- BaSrLaBiO6 (P-1): hybrid DFT (HSE06) calculated band gap 3.5 eV